Simulation summary

| compound | system | functional | remark | mean ICOHP of the intact back bonds to Ge, Si before the modification (surface Ge bonded to 1 H of the added atoms) [eV] | mean ICOHP of the intact back bonds to Ge, Si after the modification (surface Ge bonded to 1 H of the added atoms) [eV] |
|---|---|---|---|---|---|
| 2×1-reconstructed Si₀.₅Ge₀.₅(100) surface, one H on each dimer atom, after it has adsorbed 2.4 HF per nm² | 1.23 nm² cell | r2SCAN+rVV10 | a rebuilt layer, which a real surface needn't reach; from a provisional projection; one random arrangement of the alloy | -5.30 | -5.45 |